AlB2-type Ga<sub>2</sub>Dy by r2SCAN meta-GGA → formation energy -0.77 eV per atom
FeOCl-type titanium nitride bromide by r2SCAN+D4 → formation energy -1.65 eV per atom
RbInC<sub>2</sub>O<sub>6</sub> (space group R-3) by HSE06 hybrid DFT → formation energy -1.65 eV per atom
boron nitride (space group Cmme) by r2SCAN+D4 → formation energy -1.10 eV per atom [expt.: BN (hexagonal, P63/mmc): formation enthalpy -60.2 kcal/mol (298 K, fluorine combustion calorimetry)]
CdPdBa (space group P6<sub>3</sub>/mmc) by r2SCAN meta-GGA → formation energy -0.53 eV per atom
Nb4CuSi (space group P4/mcc) by r2SCAN meta-GGA → formation energy -0.28 eV per atom
Nd<sub>3</sub>Te<sub>4</sub> (space group I4/mmm) by r2SCAN meta-GGA → formation energy -1.70 eV per atom
Li2Zn2In3P5 (space group I-4m2) by r2SCAN+rVV10 → formation energy -0.46 eV per atom